Computed values

With DFT (PBEsol), we obtain for CaTa3O8 [Cm] a volume of 14.2 Å³/atom.

Calculations on the point defect Vac(Rb)⁰ in rhombohedral RbCd₄P₂As [R-3m] (32-site supercell, all Δμ = 0 relative to the elemental phases) with r2SCAN meta-GGA yield a formation energy of 2.32 eV.

Calculations on a sheet of trigonal Pd₃V₂S₈ [P-3m1] (3 monolayers) with sX-LDA yield an electron affinity of 5.46 eV.

With HSE06 hybrid DFT, we obtain for the (100) surface plane of triclinic Li₂TlMnBr₆ [P-1] (film 20.8 angstroms in thickness) (remark: doubtful: the cells may differ in a second way, such as a distortion that only some of them made, so their differences needn't come from the stated change) an electron affinity of 6.10 eV.

Calculations on the point defect Vac(O)⁰ (site 5 of 5) in monoclinic lutetium pyrosilicate [P2₁/m] (44-site supercell, all Δμ = 0 relative to the elemental phases) with r2SCAN meta-GGA yield a formation energy of 6.25 eV.

Calculations on a sheet of Ti₂CF₂ with DFT-LDA yield a work function of 5.00 eV.

With TPSSh, we obtain for Al substituting for In (site 2 of 2) in gamma-InSe [R3m] (12.5% Al) a calculated widest gap near the Fermi level of 1.320 eV and a calculated gap between filled and empty levels of 1.320 eV. Experiment gives undoped InSe (γ, R3m) a band gap of 1.25 eV (single crystal, 298 K, PL peak energy, exfoliated multilayer flake about 20 nm thick, photoluminescence).

Calculations on the (001) surface plane of orthorhombic VIr₂Al₈ [Immm] (film 16.6 angstroms in thickness) with MACE-MPA-0 (machine-learned potential) yield a surface energy of 1.76 J/m2.

With r²SCAN+D3(BJ), we obtain for rhombohedral RhSb₃S₈ [R-3m] a formation energy of -0.36 eV/atom.

Calculations on the point defect Tl(Cd) in monoclinic CdHg₂Te₃ [Cc] (substituted fraction x = 1/6) with r2SCAN meta-GGA yield a lattice constant a of 8.062 Å, a lattice constant b of 14.01 Å, a lattice constant c of 8.088 Å, a mean distance from the doped site to its 4 nearest neighbours of 2.999 Å and a change in volume per atom of 1.317 %.

With HSE06 hybrid DFT, we obtain for the (010) surface of Sc2CoSiGe [C2/m] (5.9 Å film) a calculated band gap of 0.00 eV.

With r²SCAN-L, we obtain for the point defect Hf(Ti) (13-fold site) in hexagonal Ti₆FeIn₂ [P-62m] (substituted fraction x = 1/18) a density of states within about 0.4 eV of the Fermi level of 1.185 states/eV per atom.